| Compound | Space group | Case | Theory | Remark | Result |
|---|---|---|---|---|---|
| alpha-quartz silicon dioxide | - | fluorine–hydrogen defect pair (F_{O}–Hᵢ), charge -1, spin 1/2, about C1 symmetry, nucleus: Si with 3 O at 1.64 to 1.66 Å, 1 H at 1.82 Å and 1 Si at 2.58 Å, with the most spin | r2SCAN on HSE06 geometries | this charge is never the stable one; the isotropic part lacks core polarization | Si-29 contact hyperfine constant -777 MHz; ²⁹Si anisotropic hyperfine parameter b (with A∥ = a + 2b) -38.0 MHz |
| InGaZnO₄ (indium gallium zinc oxide) | P2/m | substitutional manganese impurity at the gallium site (MnGa), Ga and Zn ordered in rows, charge +2, spin 1, about Cs symmetry, nucleus: In with 6 O at 2.15 to 2.34 Å, 3.61 Å from the atom with the most spin | DD-PBE0 on HSE06 geometries | - | quadrupolar coupling constant C_Q of ¹¹⁵In 235 MHz; net unpaired spin inside the atomic Voronoi polyhedron 0.003 electrons |
| Al4Ca | I4/mmm | interstitial Ca, Ca-Ca dumbbell on Ca's site, oriented about ⟨001⟩ | r2SCAN + dilute-defect thermodynamics | not checked against measurements | effective defect formation energy E_f,eff from the local Arrhenius slope of concentration at 300 °C, stoichiometric compound 3.89 eV; apparent defect formation energy at 300 °C, 0.2 at.% excess Al 4.66 eV; apparent defect formation energy at 300 °C, 0.2 at.% excess Ca 1.61 eV |
| substitutional Al on the Hf site with a paired O vacancy at the 180° domain boundary on the (100) plane in polar Pca2₁ Hf₀.₅Zr₀.₅O₂ | - | with the tetragonal pattern reversed and the polar layers in register, cations ordered in planes that alternate along c, charge +1, defect at (0, 0, 0) and (-0.25, -0.25, -0.25) of the non-polar parent's cell, 3-fold O site, one defect per 51 Å² of wall, wall moving with oxygen crossing the cation plane | PBEsol on r2SCAN+rVV10 geometries | not checked against measurements | energy barrier for moving the defect-free domain wall over the same wall area 0.116 eV |
| sinoite (disilicon dinitride oxide) | - | vacant oxygen site (VO), net spin 1 μB at charge -1 and 0 μB at charge -2 | hybrid DFT (HSE06) | a lower electronic state was found; such values missed their lab check | E(q = -1, R_eq of q = -2) − E(q = -1, R_eq of q = -1) 1.65 eV; Huang–Rhys factor for lattice relaxation after the charge-state change -2 → -1, evaluated in charge state -1 35; effective phonon frequency ħΩ for charge state -1 in the -1/-2 configuration coordinate diagram 43 meV; E(q = -2, R_eq of q = -1) − E(q = -2, R_eq of q = -2) 1.10 eV; Huang–Rhys factor for lattice relaxation after the charge-state change -1 → -2, evaluated in charge state -2 21; effective phonon frequency ħΩ for charge state -2 in the -1/-2 configuration coordinate diagram 44 meV |
| diamond cubic elemental silicon | - | arsenic–silicon defect pair (As_{Si}–Siᵢ), in its lowest form at each charge | DFT (r2SCAN) | - | trace of the relaxation volume tensor for q = +1, E_F at the VBM 17.2 Å3; relaxation volume of the defect with charge +1, electron chemical potential at the CBM 14.3 Å3; minimum dE_f/dε over defect orientations for biaxial tensile strain in the (001) plane, q = +1, E_F at the VBM -166 meV/%; largest (most positive) strain derivative of the formation energy among defect orientations, (001) biaxial tension, charge state +1, Fermi level at the valence band maximum -114 meV/%; dE_f/dε for uniaxial stress ∥ [110] (ε > 0 in tension, q = +1, E_F = E_VBM, min. over orientations) -142 meV/%; maximum strain derivative of the defect formation energy over orientations, uniaxial tension along [110], charge state +1, Fermi level at the VBM -14 meV/% |
| amorphous Ga-Zn oxide (Ga:Zn = 1:1) | - | Zn atom (with a share of the trapped electrons; neighbours O at 2.00, 2.09 and 2.10 Å; nearest metal Zn at 2.50 Å; 4.71 Å from the defect) at interstitial H (charge -1; as a hydroxyl; nearest metals Ga at 2.3 Å, Zn at 2.5 Å, Zn at 2.8 Å, Zn at 2.9 Å and Zn at 3.0 Å) | LAK on r2SCAN geometries | such values missed their lab check; a learned potential made the glass; metals trap two of the electrons, and in HSE06 such forms are almost never as stable as charge +1; includes a lasting rearrangement of the glass | ⁶⁷Zn NMR quadrupolar coupling parameter C_Q 20.0 MHz; asymmetry η_Q of the quadrupole coupling tensor 0.77 |
| extra In atom in porous organosilicate glass (SiCOH) with two methyl groups to three Si | - | charge +1, mean over cells | DFT (r2SCAN) | the glass is a bond-switching model | Q_Bader(In) at the saddle point of the migration path 0.89 e; net spin moment at the migration saddle point 0 Bohr magnetons; d_NN(In) at the migration transition state 2.53 angstrom; elastic strain energy of the glass network at the migration transition state 0.49 eV |
| Si(CH₃)₃ adsorbed on the Cu (111) facet | - | - | rev-vdW-DF2 | this method missed its lab check | formation energy referenced to gas-phase CH₄, SiH₄ and H₂ 0.19 eV |
| hexagonal gallium(III) nitride | - | substitutional molybdenum impurity at the gallium site (MoGa), charge +1, 2 unpaired electrons, no free-carrier scattering, 1e20 defects/cm³, averaged over directions | PBEsol (partly with r2SCAN force constants) + T-matrix and Boltzmann transport | the same calculation in r2SCAN missed its lab check on dopants that give free carriers; the defect's scattering is probably a little low; leaves out scattering by the defect's spin or reorientation; from a small supercell, whose images affect the defect strongly | κ_lat(200 K) 191 W/mK; κ_lat(400 K) 101 W/mK; κ_lat(600 K) 70.0 W/mK |
| Ta-doped 2H-MoSe₂ (P63/mmc) with 2% of Mo sites substituted (3.2×10²⁰ cm⁻³) | - | bulk layered crystal, periodic array of neutral dopants, at the undoped r2SCAN+rVV10 lattice, no spin-orbit coupling | TASK on r2SCAN+rVV10 geometries | the same calculation in HSE06 missed its lab check | calculated Δ(E_C − E_V) of the pristine host with the same density p of jellium-compensated holes 0.003 eV; optical effective mass of the undoped host with the same number of holes in a jellium background 0.911 m_0; unscreened plasma energy of the undoped host at the same hole concentration with a jellium background 0.699 eV |
| CH₃N(CH₂)CH₃(ads) → CH₃N(CH)CH₃(ads) + H(ads) on RhAl(110) with mixed Al/Rh termination | - | - | harmonic transition-state theory on r2SCAN+rVV10//rev-vdW-DF2 | the same calculation in rev-vdW-DF2 missed its lab check on barriers | log₁₀ of the forward rate constant k_f (s⁻¹) at 200 °C 7.0; log₁₀ of the forward rate constant k_f (s⁻¹) at 300 °C 8.1; log₁₀ of the forward rate constant k_f (s⁻¹) at 400 °C 8.8; log10 of the reverse rate coefficient in s⁻¹ per surface site at 300 °C, for unit coverages of the reacting species 6.3 |
| monoclinic (P21/c) HfO2 with Sn on 3.12% of the cation sites and uncompensated vacancies on 3.12% of the O sites | - | stress-free, one quasi-random Hf31SnO62 cell | r2SCAN+rVV10 | not checked against measurements | shortest edge length of the pseudo-cubic unit cell 5.090 angstrom; intermediate pseudocubic lattice parameter 5.163 angstrom; longest pseudocubic lattice parameter 5.284 angstrom |
| O-bound H⁺ at the 180° DW on (100) in o-Hf₀.₅Zr₀.₅O₂ (Pca2_1) | - | with the tetragonal pattern kept and the polar layers in register, cations ordered in planes that alternate along c, charge +1, defect at (0.25, 0.75, 0.25) of the non-polar parent's cell, 3-fold O site, one defect per 51 Å² of wall | HSE06 on r2SCAN+rVV10 geometries | not checked against measurements; uncorrected for its images' field, which can attract the wall | abs(ΔE) between the two domains 0.013 eV |
| initially bare Si0.5Ge0.5(100), with buckled dimers (p(2×2)), after adsorbing 6.5 HCl per nm² | - | 1.23 nm² cell | r2SCAN+rVV10 | a rebuilt layer, which a real surface needn't reach; from a provisional projection; one random arrangement of the alloy | mean ICOHP of the intact back bonds to Ge, Si before the modification (surface Ge bonded to 1 H of the added atoms) -4.64 eV; mean ICOHP of the intact back bonds to Ge, Si after the modification (surface Ge bonded to 1 H of the added atoms) -5.25 eV |
| free-standing 2H-WS₂ monolayer with Mn at the W site | - | - | hybrid DFT (HSE06) | such values missed their lab check | charge-state transition level (+/0) referenced to the VBM 0.49 eV; charge-state transition level (+/0) under the CBM 1.88 eV; charge-state transition energy E(+1/0) on the absolute vacuum scale -5.63 eV; charge-state transition level (0/-) referenced to the VBM 1.59 eV; charge-state transition level (0/-) under the CBM 0.77 eV; charge-state transition energy E(0/-1) on the absolute vacuum scale -4.52 eV |